Q: What does transition-state theory on ωB97M-V//r2SCAN+rVV10 give for the reaction O-H* + AlMe2(OiPr) → O-AlMe(OiPr)* + CH4 (AlMe2(OiPr) = isopropoxodimethylaluminium) on a-Al2O3 (7.2 OH/nm²) (in-plane cell area 1.11 nm², pressure of the gas 10 Pa) (remark: r2SCAN+rVV10 missed its lab check on sticking probabilities; includes a surface proton's move; one patch of a glass that a learned potential made; the slab has a lower form; with estimated vibrations)?
A: The log10 of the net turnover frequency in s⁻¹ at 150 °C, neglecting competing reactions is 1.8, the log10 of the net turnover frequency in s⁻¹ at 250 °C, neglecting competing reactions is 3.9, the log10 of the net turnover frequency in s⁻¹ at 350 °C, neglecting competing reactions is 4.3 and the log10 of the net turnover frequency in s⁻¹ at 450 °C, neglecting competing reactions is 4.3.

Q: What does HISS give for nitrogen substituting for oxygen in amorphous indium gallium zinc oxide (In:Ga:Zn = 1:1:4) (averaged across sites, E_F at the CBM, relative to half the N2 and half the O2 energies) (remark: a learned potential made the glass; not checked against measurements, and a related check on crystals missed)?
A: The ΔE_f (charge +1) is 6.18 eV and the ΔE_f (charge -1) is 3.80 eV.

Q: What does DFT-r2SCAN give for an O atom (bonded to 1 Ga and 2 Zn; 3.44 Å from the defect) at an O vacancy holding one H (charge -1; as H on metal; the missing O was bonded to 2 Ga and 1 Zn; nearest metals In at 1.8 Å, Zn at 2.1 Å, Ga at 2.7 Å, In at 3.0 Å and Ga at 3.1 Å) in amorphous In-Ga-Zn-O (In:Ga:Zn = 1:1:2) (remark: not checked against measurements; a learned potential made the glass; it may ionize in a larger cell; metals trap two of the electrons, and in HSE06 such forms are almost never as stable as charge +1; without the cell's charged background, about 0.2 eV higher per unit of positive charge; with the core hole its sign may differ)?
A: The O 1s binding energy shift without final-state effects, relative to the O average in the defect-free film is -0.14 eV and the initial-state O 1s core-level binding energy shift relative to the same atom in the defect-free structure is -0.11 eV.

Q: What does LAK on r2SCAN geometries give for a Zn atom (with a share of the trapped electrons; neighbours O at 1.96 and 2.01 Å; nearest metal Ga at 2.51 Å; 1.53 Å from the defect) at an O vacancy (charge 0; the missing O was bonded to 1 In, 2 Ga and 1 Zn; nearest metals Zn at 1.5 Å, Ga at 1.7 Å, Ga at 2.3 Å, In at 2.4 Å and Ga at 3.7 Å) in a-InGaZnO4 (low density, 5.53 g/cc) (remark: such values missed their lab check; a learned potential made the glass)?
A: The electric quadrupole interaction constant C_Q(⁶⁷Zn) is 35.0 MHz and the electric field gradient asymmetry parameter is 0.37.

Q: What does RPBE ΔSCF on r2SCAN+rVV10 geometries give for an F atom (bonded to 2 Ru of the surface) of reacted NF3 (split into N (on Ru) and 3 × F (on Ru)) on bare Ru(0001) surface (adsorbed at a surface density of 0.99 × 10¹⁴ per cm²) (remark: its lab check passed, but had no case like this; other products may be lower)?
A: The BE(F 1s) relative to the Fermi edge with single-line experimental calibration is 682.83 eV.

Task: estimate the r2SCAN+rVV10//PBE0-D3(BJ) result for the gas-phase reaction Al(iPr-amd)I2 → AlHI2 + CH3CH(CH3)NC(CH3)NC(CH3)CH3 (iPr-amd: N,N'-diisopropylacetamidinate) (remark: the same calculation in ωB97M-V missed its lab check on main-group barriers; the saddle lies below the separated products; a bond opens before this saddle, over an unknown barrier).
Answer: one-step enthalpy of activation, 298 K 172.9 kJ mol⁻¹

Q: What does G0W0 from r2SCAN + r2SCAN relaxation energies give for interstitial Mo in B4C in Cm (remark: a lower state may be missing; less sure for a partly filled d or f shell; a charge may not be stable; the host's gap may be too narrow; not converged with the cell's size; not checked against measurements)?
A: The E(+1/0) - E_VBM is 1.56 eV.

Task: estimate the r2SCAN-D4/SMD//B3LYP-D4 result for the aqueous cleavage of the Si-O bond of Si(OH)-O at a corner of the cube Si8O12, whose other corners bear H (a cluster model of SiO2) by F⁻ (3 additional explicit H₂O, etchant at 1 mol L⁻¹, associative reaction path) (remark: this method missed its lab check; B3LYP-D4 and ωB97M-V disagree, so the saddle may be misplaced).
Answer: Gibbs energy of activation at 25 °C taken as the largest increase from the reactants or any preceding minimum 119.0 kJ mol⁻¹ and per-bond log10 TST rate (rate in s⁻¹) for 1 M etchant at T = 25 °C -8.1

Q: What does transition-state theory on r2SCAN+rVV10 with RPBE's prefactor give for a single Co adatom on fcc Co(100) (remark: this method missed its lab check on barriers)?
A: The per-path rate constant for hopping in the lowest-barrier direction at 25 °C is 290 s⁻¹, the per-path rate constant for hopping in the lowest-barrier direction at 100 °C is 30000 s⁻¹, the per-path rate constant for hopping in the lowest-barrier direction at 250 °C is 6.2e+06 s⁻¹ and the per-path rate constant for hopping in the lowest-barrier direction at 400 °C is 1.2e+08 s⁻¹.

Task: estimate the DFT-r2SCAN result for interstitial N paired with interstitial O in Rh in #225 (108-site supercell, N–O distance 4.14 Å, no shared host neighbors, N coordinated by 6 Rh and O by 4 Rh) (remark: not checked against measurements).
Answer: binding energy (positive for attraction) 0.040 eV

Q: What does r2SCAN+rVV10 give for a C atom (in a molecule with no bond to the surface; bonded to 2 O and C) of intact adsorbed tBuCOOH on α-cristobalite SiO2(101) surface with 4.9 single silanol groups per nm² (adsorbed at a surface density of 0.61 × 10¹⁴ per cm²)?
A: The min. C-O bond distance is 1.23 Å, the d_max(C–O) is 1.31 Å, the interatomic distance between bonded C atoms is 1.52 Å and the height relative to the topmost heavy atom of the surface before adsorption is 1.7 Å.

Task: estimate the DFT-HSE06 result for S hopping between interstitial positions in β-Ga2O3 (path: the lowest for long-range travel along one line, charge 0) (remark: not checked against measurements).
Answer: diffusion barrier 0.47 eV

Q: What does DLPNO-CCSD(T)/CBS//B3LYP-D4 plus ωB97M-V/SMD solvation give for the aqueous cleavage of the Si-O bond of Si(CH3)3-OCH2CH3 by water (3 further explicit waters, in pure water, direct path with no adduct) (remark: this method missed its lab check; the change with temperature is unreliable)?
A: The log10(k_Eyring/s⁻¹) per bond at 80 °C in pure water is -12.2 and the log10(k_Eyring/s⁻¹) per bond at 160 °C in pure water is -9.3.

Task: estimate the LAK ΔSCF on r2SCAN geometries result for a Ga atom (with a share of the trapped electrons; neighbours O at 1.80, 1.88 and 1.91 Å; nearest metal In at 2.87 Å; 1.67 Å from the defect) at an O vacancy (charge 0; the missing O was bonded to 2 In, 1 Ga and 1 Zn; nearest metals Ga at 1.7 Å, In at 2.1 Å, In at 2.4 Å, Zn at 2.7 Å and Zn at 2.9 Å) in amorphous In-Ga-Zn-O (In:Ga:Zn = 2:1:3) (remark: not checked against measurements; a learned potential made the glass; it may ionize in a larger cell).
Answer: E_B(Ga 2p) − ⟨E_B(Ga 2p, defect-free film)⟩ -1.42 eV

Task: estimate the DD-PBE0 on r2SCAN+rVV10 geometries result for perovskite SrTiO3 with 3 Ba for Sr in 4 formula units (lowest arrangement found, (001) film clamped to the lattice of SrRuO3, space group P4mm) (remark: not checked against measurements; for one orientation of the dopants).
Answer: theoretical band-gap energy 3.35 eV

Task: estimate the HSE06 + Boltzmann transport with a constant mean free path result for HfCo6Ge6 in P6/mmm (r2SCAN structure) (remark: not checked against measurements).
Answer: transverse Lorentz-force magnetoresistance Δρ/ρ (mean over three axes, B × MFP = 100 T nm) 1.8 %, transverse Lorentz-force magnetoresistance Δρ/ρ (mean over three axes, B × MFP = 1000 T nm) 44 %, orbital contribution to the longitudinal magnetoresistance at Bλ = 100 T nm, averaged over x, y and z 0.61 % and orbital contribution to the longitudinal magnetoresistance at Bλ = 1000 T nm, averaged over x, y and z 14 %

Q: What does CCSD(T)//ωB97X-D3(BJ) give for the gas-phase dissociative electron attachment e⁻ + SnHMe → SnH + CH3⁻ (remark: not checked against measurements)?
A: The 0 K thermochemical limit for the reaction is 2.25 eV.

Task: estimate the rev-vdW-DF2 result for a single Ir adatom on monolayer 1T-SnS2 (including any reaction with the surface) (remark: the same calculation in r2SCAN+rVV10 missed its lab check; it reacts with the surface, and a lower structure may well be missing).
Answer: energy released on adsorbing a free atom from vacuum (positive if exothermic) 6.17 eV

Task: estimate the harmonic transition-state theory on rev-vdW-DF2 result for the elementary step C2H5* + * → CH3* + CH2* on Cu(111) (remark: this method missed its lab check on barriers).
Answer: log10 of the rate constant of the forward reaction in s⁻¹ at 200 °C -2.9, log10 of the rate constant of the forward reaction in s⁻¹ at 300 °C -0.1, log10 of the rate constant of the forward reaction in s⁻¹ at 400 °C 1.8 and log10 of the reverse reaction rate per site in s⁻¹ at unit coverages and 300 °C 7.6

Task: estimate the r2SCAN-D4//ωB97X-D3(BJ) result for gaseous BClBr2 (name: dibromochloroborane) (remark: this method's mean absolute error is over its lab check's limit).
Answer: first vertical ionization energy 10.27 eV

Task: estimate the LAK on r2SCAN geometries result for a Zn atom (bonded to 5 O; 2.06 Å from the defect) at an O vacancy holding one H (charge -1; as H on metal; the missing O was bonded to 2 In and 2 Zn; nearest metals Ga at 1.6 Å, In at 1.6 Å, Zn at 2.1 Å, Ga at 3.2 Å and Zn at 3.4 Å) in amorphous In-Ga-Zn oxide (In:Ga:Zn = 3:1:1) (remark: such values missed their lab check; a learned potential made the glass; it may ionize in a larger cell; metals trap two of the electrons, and in HSE06 such forms are almost never as stable as charge +1).
Answer: electric quadrupole interaction constant C_Q(⁶⁷Zn) -36.0 MHz

Task: estimate the ωB97M-V//r2SCAN+rVV10 result for 4-hydroxypent-3-en-2-one (acetylacetone enol) adsorbed on the bare Cu2O (111) facet (molecular adsorbate, areal density 0.81 nm⁻²).
Answer: binding energy to the surface (negative if bound) -1.69 eV

Q: What does ωB97M-V/SMD//B3LYP-D4 give for the aqueous cleavage of the Si-H bond of SiH3-H by F⁻ (3 further explicit waters, etchant at 1 mol/L, associative path) (remark: this method missed its lab check)?
A: The gas-phase electronic contribution to the activation free energy at 25 °C is 13.3 kJ mol⁻¹, the continuum solvation contribution to ΔG‡ at 25 °C is 50.8 kJ mol⁻¹, the ZPE part of the Gibbs barrier (25 °C) is 1.5 kJ mol⁻¹, the ΔH_therm contribution to ΔG‡(25 °C) is -2.6 kJ mol⁻¹ and the contribution of the entropy of activation to ΔG‡ at 25 °C (−TΔS‡) is 45.3 kJ mol⁻¹.

Q: What does DFT-PBEsol give for the band of the Hf-F stretch of F bonded to two Hf (mixed with the skeletal bend at Hf bonded to four F and three O; 2 modes per cell) on amorphous HfO2 with 6.7 × 10¹⁴ F atoms/cm² (1.2 nm² supercell) (remark: not checked against measurements; one small patch, and a learned potential made the glass; less sure, as it couples to atoms that were held; rough, from few k-points)?
A: The integrated IR absorption intensity per cell, summed over both in-plane polarisations is 55 km/mol.